A Hf_Th center (16-fold site) in PuNi3-type ThFe3 (11.1% Hf-doped) was studied in r2SCAN, where its density of electronic states g(E) within roughly 0.4 eV on either side of the Fermi level equals 0.846 states/eV per atom, its spin polarization around the Fermi energy equals -38.39 %, its net magnetic moment of the simulation cell (spin only) equals 58.44 Bohr magnetons and its maximum site-projected spin moment equals 2.757 Bohr magnetons.
Within MACE-MPA-0 (machine-learned potential), Ti2PtPdSi2 [Pmn2_1] is found to have an average volume per atom of 14.9 Å³/atom.
A freestanding sheet of PbSnO2 [P4mm] (2 ML) was studied in rev-vdW-DF2, where its ⟨dNN⟩ equals 2.278 Å, its distance between the outermost atomic planes equals 7.482 Å and its average interlayer spacing equals 5.091 Å.
Within PBE+D3(BJ), a freestanding sheet of GaS [R3m] (2 ML) is found to have a ⟨dNN⟩ of 2.342 Å, a distance between the outermost atomic planes of 12.34 Å and an average interlayer spacing of 7.699 Å.
Within PBE, rhombohedral Al4C3(10-11) (14.4 Å thick film) is found to have a ⟨dNN⟩ of 1.966 Å, a film thickness (nucleus to nucleus) of 12.84 Å and a minimum interatomic distance of 1.893 Å.
A neutral As vacancy in Al3PAs2 [I-4m2] (54-atom cell) was studied in PBEsol, where its mean outward NN displacement Δr around the defect equals -0.245 Å and its largest displacement of a host atom equals 0.355 Å.
Ca2Ir3O8 [R-3m] was studied in SevenNet-0 (machine-learned potential), where its C44 equals 20.49 GPa.
Within PBEsol, a Fe_Al center in inverse perovskite Sc3AlN (1/7 substitution) is found to have a density of electronic states g(E) within roughly 0.4 eV on either side of the Fermi level of 0.550 states/eV per atom, a spin polarization around the Fermi energy of -13.10 %, a net magnetic moment of the simulation cell (spin only) of 1.405 Bohr magnetons and a maximum site-projected spin moment of 2.417 Bohr magnetons.